DFT results

Formula & System & Functional & Minimum Sn–Sn distance within the cluster [angstrom] & Shortest interatomic distance to Si in the surface [angstrom] & net Bader charge of the cluster [e] & net Hirshfeld spin moment of the cluster [μB] & Cluster–substrate binding energy excluding the relaxation of the detached cluster (positive = bound) [eV] \\
\hline
Sn_2 on clean Si(100)-p(2×2) with buckled dimers & minimum-energy surface-parallel geometry & r2SCAN+rVV10 & 3.01 & 2.66 & 0.48 & 0.0 & 5.19 \\